Computed values

cubic AlIr [Pm-3m], hydrogen diffusing interstitially, over-barrier hopping only, P_H2 = 1 bar, extrapolated from the dilute limit, compound precipitation ignored by PBEsol + harmonic transition-state theory on rescaled r²SCAN geometries and vibrations (remark: not checked against measurements; the real crystal is probably full of vacancies, unlike this ideal one) → log10 of the permeability in atoms/(m s) (100 °C) -8.3, log10 of the permeability in atoms/(m s) (400 °C) 4.1, log10 of the permeability in atoms/(m s) (800 °C) 9.8
cubic HfN [Fm-3m], fluorine diffusing interstitially, HF and H2 partial pressures of 1 bar each, dilute-solution approximation, compound formation neglected by r²SCAN + harmonic transition-state theory (remark: not checked against measurements) → log10 of the permeability in atoms/(m s) (100 °C) -45.9, log10 of the permeability in atoms/(m s) (400 °C) -17.6, log10 of the permeability in atoms/(m s) (800 °C) -4.4
Pd2Si [P-62m], F migration by the interstitial mechanism, in the fastest direction, along [001], under 1 bar each of HF and H2, as if the solution stayed dilute and no compound formed by r²SCAN + harmonic transition-state theory (remark: not checked against measurements) → log10 of the permeability in atoms/(m s) (100 °C) -20.3, log10 of the permeability in atoms/(m s) (400 °C) -3.3, log10 of the permeability in atoms/(m s) (800 °C) 4.7
cubic AlRh [Pm-3m], fluorine diffusing interstitially, HF and H2 partial pressures of 1 bar each, dilute-solution approximation, compound formation neglected by r²SCAN + harmonic transition-state theory (remark: not checked against measurements) → log10 of the permeability in atoms/(m s) (100 °C) -39.5, log10 of the permeability in atoms/(m s) (400 °C) -13.9, log10 of the permeability in atoms/(m s) (800 °C) -2.0
Mo3Si [Pm-3n], F migration by the interstitial mechanism, under 1 bar of F2, as if the solution stayed dilute and no compound formed by PBEsol + harmonic transition-state theory on rescaled r²SCAN geometries and vibrations (remark: not checked against measurements) → log10 of the permeability in atoms/(m s) (100 °C) -14.5, log10 of the permeability in atoms/(m s) (400 °C) 0.0, log10 of the permeability in atoms/(m s) (800 °C) 6.7
orthorhombic NiSi [Pnma], helium diffusing interstitially, on the way He takes a site of Si and pushes that atom out, in the fastest direction, along [010], under 1 bar of He, as if the solution stayed dilute and no compound formed by PBEsol + harmonic transition-state theory on rescaled r²SCAN geometries and vibrations (remark: not checked against measurements) → log10 of the permeability in atoms/(m s) (100 °C) -48.3, log10 of the permeability in atoms/(m s) (400 °C) -19.6, log10 of the permeability in atoms/(m s) (800 °C) -6.2
PtAl2 [Fm-3m], O migration by the interstitial mechanism, under 1 bar each of H2O and H2, as if the solution stayed dilute and no compound formed by PBEsol + harmonic transition-state theory on rescaled r²SCAN geometries and vibrations (remark: not checked against measurements; a lower, broken-up form of the interstitial isn't counted) → log10 of the permeability in atoms/(m s) (100 °C) 6.2, log10 of the permeability in atoms/(m s) (400 °C) 12.6, log10 of the permeability in atoms/(m s) (800 °C) 15.7
tetragonal Al2Cu [I4/mcm], fluorine diffusing interstitially, parallel to [001], where diffusion is fastest, HF and H2 partial pressures of 1 bar each, dilute-solution approximation, ignoring compound formation by r²SCAN+rVV10 + harmonic transition-state theory on rescaled r²SCAN geometries and vibrations (remark: not checked against measurements) → log10 of the permeability in atoms/(m s) (800 °C) 18.8
hexagonal NTa [P-62m], oxygen diffusing interstitially, migration through the N site with O kicking out its occupant, in the [001] direction of maximum diffusivity, 1 bar O2 atmosphere, extrapolated from infinite dilution without compound formation by PBEsol + harmonic transition-state theory on rescaled r²SCAN geometries and vibrations (remark: not checked against measurements; a lower path may have been missed; beyond the dilute limit, so only a formal value) → log10 of the permeability in atoms/(m s) (100 °C) -16.8, log10 of the permeability in atoms/(m s) (400 °C) -1.1, log10 of the permeability in atoms/(m s) (800 °C) 6.2
TiN [Fm-3m], H migration by the interstitial mechanism, no tunneling, under 1 bar of H2, as if the solution stayed dilute and no compound formed by r²SCAN+rVV10 + harmonic transition-state theory on rescaled r²SCAN geometries and vibrations (remark: not checked against measurements) → log10 of the permeability in atoms/(m s) (100 °C) -19.6, log10 of the permeability in atoms/(m s) (400 °C) -2.3, log10 of the permeability in atoms/(m s) (800 °C) 5.7
cubic Pd [Fm-3m], chlorine diffusing interstitially, HCl and H2 partial pressures of 1 bar each, dilute-solution approximation, compound formation neglected by r²SCAN + harmonic transition-state theory (remark: not checked against measurements; run without spin, though r2SCAN would give the crystal moments) → log10 of the permeability in atoms/(m s) (100 °C) -42.9, log10 of the permeability in atoms/(m s) (400 °C) -16.1, log10 of the permeability in atoms/(m s) (800 °C) -3.6
hexagonal Hf [P63/mmc], hydrogen diffusing interstitially, over-barrier hopping only, fastest axis, only slightly anisotropic, in H2 at 1 bar, treated as a dilute solid solution with no compound precipitating by RPBE + harmonic transition-state theory on rescaled r²SCAN geometries and vibrations (remark: the same calculation in r2SCAN missed its lab check on activation energies; beyond the dilute limit, so only a formal value) → log10 of the permeability in atoms/(m s) (100 °C) 16.0
cubic Pt [Fm-3m], chlorine diffusing interstitially, HCl and H2 partial pressures of 1 bar each, dilute-solution approximation, compound formation neglected by r²SCAN+rVV10 + harmonic transition-state theory on rescaled r²SCAN geometries and vibrations (remark: not checked against measurements; run without spin, though r2SCAN would give the crystal moments; the small cell strains the interstitial, raising its energy; the small cell strains the saddle, raising its energy) → log10 of the permeability in atoms/(m s) (100 °C) -80.6, log10 of the permeability in atoms/(m s) (400 °C) -37.0, log10 of the permeability in atoms/(m s) (800 °C) -16.7
orthorhombic Si2Ti [Fddd], boron diffusing interstitially, a < b < c, along the fastest direction [010], p(B2H6) = p(H2) = 1 bar, assuming a dilute solution and no compound formation by RPBE + harmonic transition-state theory on rescaled r²SCAN geometries and vibrations (remark: not checked against measurements) → log10 of the permeability in atoms/(m s) (100 °C) -2.0
cubic Ag [Fm-3m], oxygen diffusing interstitially, O2 pressure of 1 bar, dilute limit assumed, compound phases excluded by RPBE + harmonic transition-state theory on rescaled r²SCAN geometries and vibrations (remark: the same calculation in r2SCAN missed its lab check on diffusivities) → log10 of the permeability in atoms/(m s) (100 °C) 5.7, log10 of the permeability in atoms/(m s) (400 °C) 11.2, log10 of the permeability in atoms/(m s) (800 °C) 13.9
cubic AlNi [Pm-3m], chlorine diffusing interstitially, Cl2 pressure of 1 bar, dilute limit assumed, compound phases excluded by r²SCAN + harmonic transition-state theory (remark: not checked against measurements; the small cell strains the interstitial, raising its energy; the small cell strains the saddle, raising its energy) → log10 of the permeability in atoms/(m s) (100 °C) -64.2, log10 of the permeability in atoms/(m s) (400 °C) -27.6, log10 of the permeability in atoms/(m s) (800 °C) -10.6
TiAl [P4/mmm], N migration by the interstitial mechanism, in the fastest direction, within the (001) plane, under 1 bar each of NH3 and H2, as if the solution stayed dilute and no compound formed by RPBE + harmonic transition-state theory on rescaled r²SCAN geometries and vibrations (remark: not checked against measurements; run without spin, though r2SCAN would give the crystal moments; reaching this path from the most stable site may cost more; beyond the dilute limit, so only a formal value) → log10 of the permeability in atoms/(m s) (100 °C) 12.6, log10 of the permeability in atoms/(m s) (400 °C) 17.5, log10 of the permeability in atoms/(m s) (800 °C) 20.0
cubic Nb [Im-3m], nitrogen diffusing interstitially, N2 pressure of 1 bar, dilute limit assumed, compound phases excluded by PBEsol + harmonic transition-state theory on rescaled r²SCAN geometries and vibrations (remark: the same calculation in r2SCAN missed its lab check on diffusivities; beyond the dilute limit, so only a formal value) → log10 of the permeability in atoms/(m s) (100 °C) 35.3, log10 of the permeability in atoms/(m s) (400 °C) 27.6, log10 of the permeability in atoms/(m s) (800 °C) 24.2
TiAlN2 [I41/amd], O migration by the interstitial mechanism, at rest O takes a site of N and pushes that atom out, in the fastest direction, within the (001) plane, under 1 bar of O2, as if the solution stayed dilute and no compound formed by r²SCAN + harmonic transition-state theory (remark: not checked against measurements) → log10 of the permeability in atoms/(m s) (100 °C) -21.9, log10 of the permeability in atoms/(m s) (400 °C) -4.5, log10 of the permeability in atoms/(m s) (800 °C) 3.7
Mo [Im-3m], P migration by the interstitial mechanism, under 1 bar each of PH3 and H2, as if the solution stayed dilute and no compound formed by r²SCAN + harmonic transition-state theory (remark: not checked against measurements; the barrier differs much at the rougher settings that chose the path) → log10 of the permeability in atoms/(m s) (100 °C) -34.1, log10 of the permeability in atoms/(m s) (400 °C) -9.0, log10 of the permeability in atoms/(m s) (800 °C) 2.8
cubic AlMo3 [Pm-3n], oxygen diffusing interstitially, O2 pressure of 1 bar, dilute limit assumed, compound phases excluded by r²SCAN + harmonic transition-state theory (remark: not checked against measurements) → log10 of the permeability in atoms/(m s) (100 °C) 12.0, log10 of the permeability in atoms/(m s) (400 °C) 14.7, log10 of the permeability in atoms/(m s) (800 °C) 16.1
V [Im-3m], C migration by the interstitial mechanism, under 1 bar each of CH4 and H2, as if the solution stayed dilute and no compound formed by RPBE + harmonic transition-state theory on rescaled r²SCAN geometries and vibrations (remark: the same calculation in r2SCAN missed its lab check on diffusivities; run without spin, though r2SCAN would give the crystal moments; beyond the dilute limit, so only a formal value) → log10 of the permeability in atoms/(m s) (100 °C) 12.0, log10 of the permeability in atoms/(m s) (400 °C) 19.0, log10 of the permeability in atoms/(m s) (800 °C) 22.6
Ir [Fm-3m, cubic], migration of the I interstitial, on the way I takes a site of Ir and pushes that atom out, under 1 bar of I2, as if the solution stayed dilute and no compound formed by RPBE + harmonic transition-state theory on rescaled r²SCAN geometries and vibrations (remark: not checked against measurements; the small cell strains the interstitial, raising its energy; the small cell strains the saddle, raising its energy) → log10 of the permeability in atoms/(m s) (100 °C) -169.0, log10 of the permeability in atoms/(m s) (400 °C) -85.9, log10 of the permeability in atoms/(m s) (800 °C) -47.3
orthorhombic RhSi [Pnma], oxygen diffusing interstitially, parallel to [010], where diffusion is fastest, H2O and H2 partial pressures of 1 bar each, dilute-solution approximation, ignoring compound formation by r²SCAN + harmonic transition-state theory (remark: not checked against measurements; rough, as the barrier is comparable to kT) → log10 of the permeability in atoms/(m s) (100 °C) -16.0, log10 of the permeability in atoms/(m s) (400 °C) 0.0, log10 of the permeability in atoms/(m s) (800 °C) 7.7
hexagonal Re [P63/mmc], hydrogen diffusing interstitially, fastest diffusion direction [001], 1 bar H2, dilute limit assumed, tunneling and compound formation neglected by r²SCAN + harmonic transition-state theory (remark: this method missed its lab check on activation energies) → log10 of the permeability in atoms/(m s) (100 °C) 10.4, log10 of the permeability in atoms/(m s) (400 °C) 14.3, log10 of the permeability in atoms/(m s) (800 °C) 16.1
Ti2N [P42/mnm], H migration by the interstitial mechanism, no tunneling, in the fastest direction, along [001], under 1 bar of H2, as if the solution stayed dilute and no compound formed by RPBE + harmonic transition-state theory on rescaled r²SCAN geometries and vibrations (remark: not checked against measurements; rough, as the barrier is comparable to kT; beyond the dilute limit, so only a formal value) → log10 of the permeability in atoms/(m s) (100 °C) 21.8, log10 of the permeability in atoms/(m s) (400 °C) 20.6
TiAl3 [I4/mmm], B migration by the interstitial mechanism, in the fastest direction, within the (001) plane, under 1 bar each of B2H6 and H2, as if the solution stayed dilute and no compound formed by PBEsol + harmonic transition-state theory on rescaled r²SCAN geometries and vibrations (remark: not checked against measurements; beyond the dilute limit, so only a formal value) → log10 of the permeability in atoms/(m s) (400 °C) 11.7, log10 of the permeability in atoms/(m s) (800 °C) 17.7
hexagonal Ru [P63/mmc], fluorine diffusing interstitially, parallel to [001], where diffusion is fastest, HF and H2 partial pressures of 1 bar each, dilute-solution approximation, ignoring compound formation by RPBE + harmonic transition-state theory on rescaled r²SCAN geometries and vibrations (remark: not checked against measurements; reaching this path from the most stable site may cost more) → log10 of the permeability in atoms/(m s) (100 °C) -73.6, log10 of the permeability in atoms/(m s) (400 °C) -33.1, log10 of the permeability in atoms/(m s) (800 °C) -14.2
hexagonal Si2Ta [P6222], fluorine diffusing interstitially, fast-diffusion direction, little anisotropy, 1 bar F2 atmosphere, dilute-limit model excluding compound formation by r²SCAN+rVV10 + harmonic transition-state theory on rescaled r²SCAN geometries and vibrations (remark: not checked against measurements) → log10 of the permeability in atoms/(m s) (100 °C) -1.8, log10 of the permeability in atoms/(m s) (400 °C) 7.0, log10 of the permeability in atoms/(m s) (800 °C) 11.2
cubic AlSc [Pm-3m], hydrogen diffusing interstitially, over-barrier hopping only, P_H2 = 1 bar, extrapolated from the dilute limit, compound precipitation ignored by r²SCAN+rVV10 + harmonic transition-state theory on rescaled r²SCAN geometries and vibrations (remark: not checked against measurements) → log10 of the permeability in atoms/(m s) (100 °C) 13.0, log10 of the permeability in atoms/(m s) (400 °C) 15.9, log10 of the permeability in atoms/(m s) (800 °C) 17.3
hexagonal B2Ta [P6/mmm], hydrogen diffusing interstitially, in the (001) plane, along the overall fastest direction, excluding tunneling, 1 bar H2 atmosphere, hypothetical dilute solution without compound formation by RPBE + harmonic transition-state theory on rescaled r²SCAN geometries and vibrations (remark: not checked against measurements; the real crystal is probably full of vacancies, unlike this ideal one) → log10 of the permeability in atoms/(m s) (100 °C) -23.2, log10 of the permeability in atoms/(m s) (400 °C) -4.4, log10 of the permeability in atoms/(m s) (800 °C) 4.3
NbN [P-6m2], H migration by the interstitial mechanism, no tunneling, in the fastest direction, along [001], under 1 bar of H2, as if the solution stayed dilute and no compound formed by r²SCAN + harmonic transition-state theory (remark: not checked against measurements) → log10 of the permeability in atoms/(m s) (100 °C) -8.8, log10 of the permeability in atoms/(m s) (400 °C) 3.9, log10 of the permeability in atoms/(m s) (800 °C) 9.8